Calculated properties

- Sc3CrO6 (R-3, #148): MS2 formation energy -3.4 eV per atom